First-principles data

Na3Mn2PuS6 [C2/m]; r2SCAN meta-GGA; m(Mn): 4.07 μB; m(Pu): 4.19 μB
Hf6C2ON3 [C2/m]; r2SCAN meta-GGA; N_5d(EF) of Hf in states/(eV·Hf atom): 0.34; N_2p(EF) of C in states/(eV·C atom): 0.062; N_2p(EF) of O in states/(eV·O atom): 0.059; N_2p(EF) of N in states/(eV·N atom): 0.069
RbSnF3 [Pmmn], Mössbauer hyperfine parameters of 119Sn; r²SCAN+rVV10; Sn isomer shift δ (vs. CaSnO3 or SnO2): 2.83 mm/s; quadrupolar splitting for Sn: 2.29 mm/s; tin electric field gradient (Vzz): -27.5 ×10²¹ V/m²; Sn quadrupolar asymmetry parameter ηQ: 0.16
D023 TiAl3 [I4/mmm]; r2SCAN meta-GGA; plasma frequency: 3.94 eV; rms band velocity at the Fermi level: 5.36 ×10⁵ m/s; electrical resistivity times electron MFP: 18.3 ×10⁻¹⁶ Ω m²; minimum plasma frequency: 3.13 eV; max. plasma freq.: 4.29 eV; ρ × λ (best axis): 15.4 ×10⁻¹⁶ Ω m²